First-principles data

r2SCAN gives a dangling bond on a Si atom with two Si-Ge bonds and one Si-Si bond near the interface of a HfO2/SiO2 gate stack on Si0.75Ge0.25(001) pseudomorphically strained to Si (0.6 Å into the Si0.75Ge0.25 from interface 4, the lower (001) face of Si0.75Ge0.25 against SiO2, total charge 0, reaction: Si-H + NH3 → Si-NH2 + H2) (remark: one path at one site in one model; the bonds that change differ from those named; an end point may not be fully relaxed; not checked against measurements) an initial-state energy EIS referenced to the isolated neutral passivated dangling bond and NH3(g) of 0.55 eV.

RPBE gives a Si dangling bond (backed by two C and one N) near the interface of nitrided SiO2 on 4H-SiC(11-20) (0.6 Å into the 4H-SiC from interface 1, total charge 0, reaction: Si-H + NH3 → Si-NH2 + H2) (remark: one path at one site in one model; not checked against measurements) an initial-state energy EIS referenced to the isolated neutral passivated dangling bond and NH3(g) of 1.69 eV, a TS energy vs. isolated neutral passivated site + NH3(g) of 4.89 eV and a final-state energy EFS measured from the neutral passivated site and gas-phase NH3 at infinite separation of 0.96 eV.

r2SCAN predicts that trivalent Si center back-bonded to two N atoms and one O atom near the Si(001)/Si2N2O interface (3.4 Å into the amorphous Si2N2O from interface 2, total charge 0, reaction: Si-H + NH3 → Si-NH2 + H2) (remark: one path at one site in one model; the bonds that change differ from those named; not checked against measurements) has an initial-state energy EIS referenced to the isolated neutral passivated dangling bond and NH3(g) of 0.51 eV, a TS energy vs. isolated neutral passivated site + NH3(g) of 2.88 eV and a final-state energy EFS measured from the neutral passivated site and gas-phase NH3 at infinite separation of 1.92 eV.

r²SCAN+rVV10 predicts that Si dangling bond (two Si and one O back bonds) near the interface of HfO2 on Si(001) with a SiO2 interlayer (0.5 Å into the Si from interface 4, the lower (001) face of Si against SiO2, total charge 0, reaction: Si-H + NH3 → Si-NH2 + H2) (remark: one path at one site in one model; not checked against measurements) has an initial-state energy EIS referenced to the isolated neutral passivated dangling bond and NH3(g) of -1.79 eV and a TS energy vs. isolated neutral passivated site + NH3(g) of 0.93 eV.